Simulation summary

Within r2SCAN+rVV10, InB5P3Sb3 [P3m1] (remark: doubtful: it includes the strain energy of another functional's geometry) is found to have an E$_{f}$ of 0.07 eV per atom.

trigonal TiPt$_{3}$S$_{6}$Te$_{2}$ [P3m1, #156] was studied in DFT-LDA (remark: doubtful: it includes the strain energy of another functional's geometry), where its E$_{f}$ equals -0.31 eV per atom.

Within TM, tetragonal BaInGa$_{3}$ [I$\bar{4}$m2, #119] is found to have an E$_{f}$ of -0.46 eV per atom.

rhombohedral SbGaSSe$_{2}$ [R3m, #160] was studied in PET-OMat-S+D3(BJ) (machine-learned potential), where its E$_{f}$ equals -0.42 eV per atom.

AlLaZnIn2 [I-4m2] was studied in OFR2, where its E$_{f}$ equals -0.37 eV per atom.

Within GGA-PBEsol, tetragonal KLiMgS$_{2}$ [I$\bar{4}$m2, #119] is found to have an E$_{f}$ of -1.36 eV per atom.

Within RPA@r2SCAN, orthorhombic W$_{2}$Re [Cmmm, #65] is found to have an E$_{f}$ of 0.07 eV per atom.

monoclinic Hg$_{3}$Zn$_{3}$S$_{4}$Te$_{2}$ [Cm, #8] was studied in r2SCAN meta-GGA, where its E$_{f}$ equals -0.46 eV per atom.

Within GGA-PBEsol, orthorhombic Ru$_{3}$CoNi$_{2}$ [Pmmm, #47] is found to have an E$_{f}$ of 0.16 eV per atom.

dehydroxylated pyrophyllite (Al$_{2}$Si$_{4}$O$_{11}$) [P$\bar{1}$, #2] was studied in SevenNet-l3i5+D3(BJ) (machine-learned potential), where its E$_{f}$ equals -2.86 eV per atom.

rhombohedral SrLaPSe [R3m, #160] was studied in PET-MAD-S 1.6 (machine-learned potential), where its E$_{f}$ equals -2.06 eV per atom.

rhombohedral B$_{5}$P$_{2}$As$_{2}$Sb [R3m, #160] was studied in r2SCAN meta-GGA, where its E$_{f}$ equals -0.08 eV per atom.